{"formula": "amorphous In-Ga-Zn oxide (In:Ga:Zn = 3:1:2)", "case": "O atom (neighbours In at 2.08 Å (which has 6 O), In at 2.10 Å (5 O), In at 2.10 Å (5 O)), defect-free, quenched sample 4", "xc": "r2SCAN ΔSCF", "remark": "not checked against measurements; a learned potential made the glass", "ΔBE(O 1s) relative to the O mean in the defect-free film [eV]": -0.78}
{"formula": "cyclo[CH(SiCl2)CHCHCHCH](ads) → cyclo[CH(SiCl)CHCHCHCH](ads) + Cl(ads) over Si-terminated TaSi2 (10-12)", "xc": "r2SCAN+rVV10//rev-vdW-DF2", "remark": "not checked against measurements", "ΔrE for separately adsorbed species [eV]": -0.22}